DFT results

- ordered Na0.5K0.5In0.5Ga0.5F3 in F-43m, No. 216: DFT-PBEsol (remark: doubtful: the cell and its end members may not have kept one structure) formation energy referenced to the Fm-3m phases of NaIn2GaF6 and NaK2GaF6 -0.850 meV atom⁻¹